Simulation summary

B2 AlIr (Pm-3m), pressure: 2.5 GPa
functional: DFT (LDA)
remark: doubtful
density of states N(E) averaged over approximately EF ± 0.2 eV: 0.269 states/eV per atom

CsCl-type CdSc
functional: DFT-PBE
density of states N(E) averaged over approximately EF ± 0.2 eV: 1.053 states/eV per atom
⟨vF⟩: 3.313 10⁵ m/s
direction-averaged Drude plasma frequency: 4.161 eV
direction-averaged ρλ: 11.28 10⁻¹⁶ Ω m²